DFT results

When Mg2MoTe2Cl4 (space group P3m1) is calculated with r2SCAN+rVV10, the net spin moment is 0.00 μ_B/atom.
When RbNa2CuO2 (space group I4/mmm) is calculated with DD-r2SCANH with spin-orbit coupling, the calculated band gap is 4.88 eV.